Computed values

r²SCAN predicts that interstitial In near the interface of amorphous SiO2 on amorphous InGaZnO4 (model 2) (0.6 Å into the amorphous SiO2 from interface 1, bonded to 6 O at charge +3, bonded to 6 O at charge +1) (remark: one site in one model; one charge is only metastable; includes a wider rearrangement of the stack; not converged with the cell's size; the same calculation in HSE06 missed its lab check) has a transition level above valence band of amorphous InGaZnO4 (+3/+2) of 2.21 eV and a transition level above valence band of amorphous InGaZnO4 (+3/+1) of 1.58 eV.